formula, symmetry, case, method, remark, result
diamond cubic silicon, Fd3̄m, "nitrogen–gold defect pair (N_Si–Au_Si), charge 0, C3v symmetry, local vibrational mode: the only one, 2-fold degenerate", RPBE at r²SCAN's lattice, the ground state's spin is unsure; another spin is lower in r2SCAN, "harmonic mode frequency ω (64-site supercell, Brillouin zone sampled at one point) 615 1/cm"
conversion of the ring species cyclo[CH(CH₂CH₃)CH₂CH₂CH₂CH₂]* to cyclo[C(CH₂CH₃)CH₂CH₂CH₂CH₂]* with release of H* onto Ni(111), -, -, harmonic transition-state theory on optB88-vdW//rev-vdW-DF2, the same calculation in rev-vdW-DF2 missed its lab check on barriers, "200 °C forward rate constant, log10(k/s⁻¹) 2.1; 300 °C forward rate constant, log10(k/s⁻¹) 3.9; 400 °C forward rate constant, log10(k/s⁻¹) 5.2; base-10 logarithm of the per-site reverse rate constant in s⁻¹ at 300 °C and unit coverages 8.5; log10 of the reaction probability per gas-surface collision at 300 °C -5.0"
gaseous RuH(C6H6)Cl, -, -, ωB97X-D3(BJ), -, total dipole moment 6.32 D
a-InGaZnO (In:Ga:Zn = 1:1:2), -, "O atom (neighbours Zn at 1.97 Å (which has 4 O), Zn at 2.01 Å (3 O), Zn at 2.03 Å (4 O), In at 2.17 Å (6 O); 3.1 Å from the defect) at an O vacancy (charge 0; the missing O was bonded to 1 Ga and 2 Zn; nearest metals Ga at 1.5 Å, Zn at 1.6 Å, Zn at 2.0 Å, Zn at 3.5 Å and Zn at 3.6 Å), spectrum broadened by 1 eV, photon energies calibrated using the experimental ZnO peak", LAK with a full core hole on r²SCAN geometries, not checked against measurements; a learned potential made the glass, cross section at the 1st of 3 maxima in the O K-edge NEXAFS spectrum 1.05 Mb; absolute height of the 2nd of 3 peaks in the oxygen K-edge absorption spectrum 0.69 Mb; absolute height of the 3rd of 3 oxygen K-edge absorption peaks 0.54 Mb
"SiH₃CH₃(ads) → SiH₂CH₃(ads) + H(ads) on MoSi₂(112) (tetragonal, Si termination, F precoverage 14.5 nm⁻²)", -, A = 1.24 nm², harmonic transition-state theory on rev-vdW-DF2, "this method missed its lab check on clean surfaces' barriers; the layer has a lower arrangement that the search missed; the surface itself rearranges; the layer rearranges into a higher form than its reference, and a lower one may exist; may include a further rebuilding of the surface", "log10(reaction probability per collision from the gas) at 300 °C, site blocking by the layer ignored -8.7"
gas-phase reaction [In(OH)]2 → 2 In(OH), -, -, a collision-limit estimate on r²SCAN-D4//PBE0-D3(BJ), not checked against measurements, log10 of the upper limit to the high-pressure-limit rate constant (s⁻¹) at 200 °C 0.4; log10 of the upper limit to the high-pressure-limit rate constant (s⁻¹) at 300 °C 3.4; log10 of the upper limit to the high-pressure-limit rate constant (s⁻¹) at 400 °C 5.5
Al₃Li, Pm3̄m, lithium-site vacancy (V_Li), RPBE, the same calculation in r2SCAN missed its lab check on diffusion in compounds, effective formation energy at 300 °C and exact stoichiometry 0.56 eV
free-standing (1̄11) slab of monoclinic (P21/c) HfO₂ with 5 cation layers, -, H₂O uptake: 6 per 44 Å² per face, PBEsol on r²SCAN+rVV10 geometries, not checked against measurements, energy with respect to the bulk monoclinic (P21/c) phase and isolated H₂O at 0 K -293.4 meV per cation
interstitial hydrogen in amorphous indium zinc oxide (In:Zn = 1:3), -, mean over O[1In+4Zn] environments, r2SCAN, a learned potential made the glass; not checked against measurements, site energy relative to the O-site mean in charge state +1 0.14 eV
ruthenium aluminide, Pm3̄m, aluminum-site vacancy (V_Al), PBEsol + dilute-defect thermodynamics, not checked against measurements; it's magnetic in only some functionals, effective defect formation energy in the stoichiometric compound at low temperature 3.43 eV
Mo((CH3)3CN)2(HN(CH3)2)(N(CH3)2)(NH) adsorbed on Mo/N-terminated β-Mo2N(001), -, -, r²SCAN+rVV10//rev-vdW-DF2, the same calculation in rev-vdW-DF2 missed its lab check, formation energy w.r.t. Mo(s) + CH₄(g) + NH₃(g) + H₂(g) 6.00 eV
gas-phase reaction Si(NMe2)3(OSiH3) → Si(NMe2)2(OSiH3) + NMe2, -, -, PBE0-D3(BJ), -, Si-N bond length to the leaving ligand in the reactant 1.712 Å; total Wiberg-Mayer bond order to the leaving ligand 0.82; relaxed force constant of the dissociating bond 431 N/m; total Bader charge of the departing ligand in the reactant complex -0.78 e; electronic dissociation energy with fragments kept at their geometries in the reactant 422 kJ/mol
the Al-terminated θ-CuAl2(110) / 6 atomic planes of rock-salt TiN(001) / Al-terminated θ-CuAl2(110) junction, -, "listed from the bottom up, matched at 5:12:5 surface cells, strained by up to 2.8%, each crystal's close-packed rows turned from the last one's by 16° then 16°", PBEsol + Landauer transport, the same calculation in r2SCAN missed its lab check on sharp joins of pure metals; an idealized interface; may not be converged; a lower structure may exist, area-specific resistance 3.20 fΩ m²; mean electron reflection probability 74.7 %; Landauer conductance per unit area 0.2333 ×10¹⁵ S/m²
CO adsorbed on the W(110) surface, -, -, rev-vdW-DF2, this method missed its lab check, "energy of adsorption (negative = exothermic) -2.05 eV; formation energy E_f with respect to gaseous CH₄, H₂O and H₂ 0.70 eV"
pristine Mo(110), -, "surface Mo atom (bonded to 10 Mo, and to B and Cl of the adsorbate; level with the adsorbate-free surface's top heavy atom; one of 2 alike) beside the adsorbed product of the step BCl3 → BCl2* + Cl*, adsorbate coverage of 0.89 per nm²", PBEsol ΔSCF on r²SCAN+rVV10 geometries, "its lab check passed, but had no case like this; the product may have lower forms", "Mo 3d5/2 BE (vs. E_F, one-point calibration to experiment) 227.75 eV; Mo 3d5/2 BE shift from the substrate signal -0.14 eV"
Os₂Al₃, I4/mmm, osmium-site vacancy (V_Os), r2SCAN, -, point-defect relaxation volume from a 245-site supercell calculation -1.0 Å^3; shortest vacancy–Al distance 2.43 Å